C2/m Ga2O3(100) on I-42d CdSnP2(100), fit 2 | r2SCAN+rVV10 with HSE06 band edges | valence offset (film less substrate): -3.11 eV | conduction offset (film less substrate): -0.142 eV
Ba3Ag on amorphous ZrO2 | r²SCAN (remark: a learned potential made the glass) | work function of the parted electrode: 2.33 eV
HfSSe/PdSe2 heterobilayer | r2SCAN+rVV10 with HSE06 band edges | electron barrier from the lower sheet into the upper: -1.04 eV
Xe(111)/TaON(100) heterojunction | r2SCAN+rVV10 with HSE06 band edges | valence offset (film less substrate): -0.483 eV | conduction offset (film less substrate): 3.41 eV
AgYTe2(001) with a Cu(100) overlayer | r2SCAN+rVV10 (remark: this method failed a lab check: work of separation) | work of separation: 1.32 J/m²
BaH2(001)/BaSnO3(100) heterojunction | r2SCAN+rVV10 with HSE06 band edges | valence offset (film less substrate): 1.60 eV | conduction offset (film less substrate): 2.90 eV
Nb2GaC(0001) with a Li(111) overlayer | r2SCAN+rVV10 | work of separation: 2.36 J/m² | shortest distance across: 2.50 Å | contact potential: -1.46 eV
R-3m B6O(01-12) on R-3c Ga2O3(01-12) | r2SCAN+rVV10 | work of separation: 3.30 J/m² | shortest distance across: 1.45 Å | interface dipole: 2.13 eV
P63/mmc Ru(10-10) on P4/nmm SrHBr(001) | r2SCAN+rVV10 | shortest distance across: 2.53 Å | interface dipole: 0.757 eV
KMgF3(110) with a MoO3(100) overlayer | r2SCAN+rVV10 | work of separation: 0.235 J/m² | shortest distance across: 2.72 Å | interface dipole: 0.130 eV
Pb3O4(110)/cubic HfO2(111) heterojunction | r2SCAN+rVV10 with HSE06 band edges | valence offset (film less substrate): 1.20 eV | conduction offset (film less substrate): -2.49 eV
Ge(111) with a HfSi overlayer | r2SCAN with HSE06 band edges | electron barrier: 0.273 eV | hole barrier: 0.380 eV